First-principles data

KHCl₂ in #58 was studied in r2SCAN, where its pressure dependence of the mean index of refraction d⟨n⟩/dP equals 31.05 10⁻³ per GPa, its largest stress-optical coefficient equals 86.82 per TPa, its maximum acousto-optic figure of merit M2 for longitudinal waves equals 24.83 10⁻¹⁵ s³/kg and its max. Brillouin FOM (n⁷p²/ρv) equals 392.1 10⁻⁹ m² s/kg.

RbS3 in C2 was studied in r2SCAN+rVV10, where its pressure dependence of the mean index of refraction d⟨n⟩/dP equals 107.02 10⁻³ per GPa, its maximum acousto-optic figure of merit M2 for longitudinal waves equals 699.89 10⁻¹⁵ s³/kg and its max. Brillouin FOM (n⁷p²/ρv) equals 7325.2 10⁻⁹ m² s/kg.

Within r2SCAN+rVV10, RbIBr₂ in #166 is found to have a pressure dependence of the mean index of refraction d⟨n⟩/dP of 57.47 10⁻³ per GPa, a largest stress-optical coefficient of 37.41 per TPa, a maximum acousto-optic figure of merit M2 for longitudinal waves of 140.48 10⁻¹⁵ s³/kg and a max. Brillouin FOM (n⁷p²/ρv) of 1441 10⁻⁹ m² s/kg.

Within r2SCAN+rVV10, CsNbO₂F₂ in #38 is found to have a pressure dependence of the mean index of refraction d⟨n⟩/dP of 13.80 10⁻³ per GPa, a largest stress-optical coefficient of 106.9 per TPa, a maximum acousto-optic figure of merit M2 for longitudinal waves of 22.41 10⁻¹⁵ s³/kg and a max. Brillouin FOM (n⁷p²/ρv) of 1056.6 10⁻⁹ m² s/kg.

CsSCN in Pnma was studied in r2SCAN+rVV10, where its pressure dependence of the mean index of refraction d⟨n⟩/dP equals 38.82 10⁻³ per GPa, its largest stress-optical coefficient equals 71.69 per TPa, its maximum acousto-optic figure of merit M2 for longitudinal waves equals 73.8 10⁻¹⁵ s³/kg and its max. Brillouin FOM (n⁷p²/ρv) equals 844.6 10⁻⁹ m² s/kg.

Within r2SCAN, NaHCl₂ in #58 is found to have a pressure dependence of the mean index of refraction d⟨n⟩/dP of 21.86 10⁻³ per GPa, a largest stress-optical coefficient of 24.1 per TPa, a maximum acousto-optic figure of merit M2 for longitudinal waves of 11.77 10⁻¹⁵ s³/kg and a max. Brillouin FOM (n⁷p²/ρv) of 284.1 10⁻⁹ m² s/kg.

Within r2SCAN+rVV10, Zn(NH₂)Cl in #24 is found to have a pressure dependence of the mean index of refraction d⟨n⟩/dP of 27.21 10⁻³ per GPa, a largest stress-optical coefficient of 20.5 per TPa, a maximum acousto-optic figure of merit M2 for longitudinal waves of 22.2 10⁻¹⁵ s³/kg and a max. Brillouin FOM (n⁷p²/ρv) of 363.9 10⁻⁹ m² s/kg.

Within r2SCAN+rVV10, CaCH in #12 is found to have a pressure dependence of the mean index of refraction d⟨n⟩/dP of 9.88 10⁻³ per GPa, a maximum acousto-optic figure of merit M2 for longitudinal waves of 3.50 10⁻¹⁵ s³/kg and a max. Brillouin FOM (n⁷p²/ρv) of 538 10⁻⁹ m² s/kg.

BaAsO2I in Ama2 was studied in r2SCAN+rVV10, where its pressure dependence of the mean index of refraction d⟨n⟩/dP equals 24.08 10⁻³ per GPa, its largest stress-optical coefficient equals 14.69 per TPa, its maximum acousto-optic figure of merit M2 for longitudinal waves equals 28.9 10⁻¹⁵ s³/kg and its max. Brillouin FOM (n⁷p²/ρv) equals 659.4 10⁻⁹ m² s/kg.

K₂ZrP₂ in #72 was studied in r2SCAN+rVV10, where its pressure dependence of the mean index of refraction d⟨n⟩/dP equals 23.97 10⁻³ per GPa, its largest stress-optical coefficient equals 91.1 per TPa, its maximum acousto-optic figure of merit M2 for longitudinal waves equals 62.42 10⁻¹⁵ s³/kg and its max. Brillouin FOM (n⁷p²/ρv) equals 2751.1 10⁻⁹ m² s/kg.

Cs2Pb2O3 in Cmcm was studied in r2SCAN+rVV10, where its pressure dependence of the mean index of refraction d⟨n⟩/dP equals 34.62 10⁻³ per GPa, its largest stress-optical coefficient equals 40.2 per TPa, its maximum acousto-optic figure of merit M2 for longitudinal waves equals 69.62 10⁻¹⁵ s³/kg and its max. Brillouin FOM (n⁷p²/ρv) equals 483.9 10⁻⁹ m² s/kg.

CuGaBr₄ in #112 was studied in r2SCAN+rVV10, where its pressure dependence of the mean index of refraction d⟨n⟩/dP equals 45.88 10⁻³ per GPa, its largest stress-optical coefficient equals 48.6 per TPa, its maximum acousto-optic figure of merit M2 for longitudinal waves equals 66.73 10⁻¹⁵ s³/kg and its max. Brillouin FOM (n⁷p²/ρv) equals 702.1 10⁻⁹ m² s/kg.

Li₃Sr₂I₇ in #12 was studied in r2SCAN+rVV10, where its pressure dependence of the mean index of refraction d⟨n⟩/dP equals 33.07 10⁻³ per GPa, its largest stress-optical coefficient equals 10.22 per TPa, its maximum acousto-optic figure of merit M2 for longitudinal waves equals 34.5 10⁻¹⁵ s³/kg and its max. Brillouin FOM (n⁷p²/ρv) equals 412 10⁻⁹ m² s/kg.

orthorhombic CaSnO₃ was studied in r2SCAN, where its pressure dependence of the mean index of refraction d⟨n⟩/dP equals -3.18 10⁻³ per GPa, its largest stress-optical coefficient equals 3.34 per TPa, its maximum acousto-optic figure of merit M2 for longitudinal waves equals 1.85 10⁻¹⁵ s³/kg and its max. Brillouin FOM (n⁷p²/ρv) equals 47.2 10⁻⁹ m² s/kg.

Within r2SCAN, NaInO₂ in #227 is found to have a pressure dependence of the mean index of refraction d⟨n⟩/dP of -2.83 10⁻³ per GPa, a largest stress-optical coefficient of 3.44 per TPa, a maximum acousto-optic figure of merit M2 for longitudinal waves of 1.37 10⁻¹⁵ s³/kg and a max. Brillouin FOM (n⁷p²/ρv) of 7.7 10⁻⁹ m² s/kg.

Within r2SCAN+rVV10, BeHI in #19 is found to have a pressure dependence of the mean index of refraction d⟨n⟩/dP of 41.18 10⁻³ per GPa, a largest stress-optical coefficient of 17.56 per TPa, a maximum acousto-optic figure of merit M2 for longitudinal waves of 48.24 10⁻¹⁵ s³/kg and a max. Brillouin FOM (n⁷p²/ρv) of 851 10⁻⁹ m² s/kg.

olivine-type LiMgAsO₄ was studied in r2SCAN+rVV10, where its pressure dependence of the mean index of refraction d⟨n⟩/dP equals 2.37 10⁻³ per GPa, its largest stress-optical coefficient equals 2.22 per TPa, its maximum acousto-optic figure of merit M2 for longitudinal waves equals 0.50 10⁻¹⁵ s³/kg and its max. Brillouin FOM (n⁷p²/ρv) equals 35.7 10⁻⁹ m² s/kg.

CsBrF4 in Immm was studied in r2SCAN+rVV10, where its pressure dependence of the mean index of refraction d⟨n⟩/dP equals 24.43 10⁻³ per GPa, its maximum acousto-optic figure of merit M2 for longitudinal waves equals 22.53 10⁻¹⁵ s³/kg and its max. Brillouin FOM (n⁷p²/ρv) equals 232.2 10⁻⁹ m² s/kg.

ilmenite-type TlSbO₃ was studied in r2SCAN+rVV10, where its pressure dependence of the mean index of refraction d⟨n⟩/dP equals 43.09 10⁻³ per GPa, its largest stress-optical coefficient equals 44.22 per TPa, its maximum acousto-optic figure of merit M2 for longitudinal waves equals 157.6 10⁻¹⁵ s³/kg and its max. Brillouin FOM (n⁷p²/ρv) equals 1256.6 10⁻⁹ m² s/kg.

Within r2SCAN+rVV10, Ba₂NH in #194 is found to have a pressure dependence of the mean index of refraction d⟨n⟩/dP of 33.71 10⁻³ per GPa, a largest stress-optical coefficient of 47.08 per TPa, a maximum acousto-optic figure of merit M2 for longitudinal waves of 79.9 10⁻¹⁵ s³/kg and a max. Brillouin FOM (n⁷p²/ρv) of 1375.6 10⁻⁹ m² s/kg.

RbAuH₂ in #194 was studied in PBEsol, where its pressure dependence of the mean index of refraction d⟨n⟩/dP equals 63.02 10⁻³ per GPa, its largest stress-optical coefficient equals 41.94 per TPa and its maximum acousto-optic figure of merit M2 for longitudinal waves equals 127.26 10⁻¹⁵ s³/kg.

Within r2SCAN+rVV10, ZrO2 in P42/nmc is found to have a pressure dependence of the mean index of refraction d⟨n⟩/dP of 1.19 10⁻³ per GPa, a largest stress-optical coefficient of 4.9 per TPa, a maximum acousto-optic figure of merit M2 for longitudinal waves of 1.40 10⁻¹⁵ s³/kg and a max. Brillouin FOM (n⁷p²/ρv) of 111.5 10⁻⁹ m² s/kg.

CaHgCl₄ in #14 was studied in r2SCAN+rVV10, where its pressure dependence of the mean index of refraction d⟨n⟩/dP equals 60.73 10⁻³ per GPa, its largest stress-optical coefficient equals 51.8 per TPa, its maximum acousto-optic figure of merit M2 for longitudinal waves equals 149.62 10⁻¹⁵ s³/kg and its max. Brillouin FOM (n⁷p²/ρv) equals 1435 10⁻⁹ m² s/kg.

Within r2SCAN+rVV10, BaZnAlI₇ in #1 is found to have a pressure dependence of the mean index of refraction d⟨n⟩/dP of 93.82 10⁻³ per GPa and a max. Brillouin FOM (n⁷p²/ρv) of 1089.4 10⁻⁹ m² s/kg.